First-principles data

We ran DFT-r2SCAN on RbBa2AcF8 (space group I-4m2) and found that its effective mass of electrons is 0.55 m0.
When CaIrIn2Ga2 (space group Pmma) is calculated with DFT-r2SCAN, the interband part of Im ε(ω) at a photon energy of 0.5 eV is 24, the interband part of Im ε(ω) at a photon energy of 0.75 eV is 16, the interband part of Im ε(ω) at a photon energy of 1 eV is 16, the interband part of Im ε(ω) at a photon energy of 1.25 eV is 17, the interband part of Im ε(ω) at a photon energy of 1.5 eV is 18 and the interband part of Im ε(ω) at a photon energy of 2 eV is 30.
When Tl2BrF3 (space group C2/m) is calculated with r²SCAN+rVV10, the Tl 6s orbital occupancy per atom is 1.3, the barycentre of the filled part of the Tl 6s band referenced to the valence band edge Ev is -3.07 eV, the Tl 6p orbital occupancy per atom is 0.6, the barycentre of the filled part of the Tl 6p band referenced to the valence band edge Ev is -3.04 eV, the Br 4p orbital occupancy per atom is 5.2 and the barycentre of the filled part of the Br 4p band referenced to the valence band edge Ev is -1.26 eV.
When BiU3O4 (space group P4/mmm) is calculated with r²SCAN+U, the intensity reflection coefficient at 450 nm is 24 %, the intensity reflection coefficient at 550 nm is 24 %, the intensity reflection coefficient at 633 nm is 26 % and the intensity reflection coefficient at 650 nm is 27 %.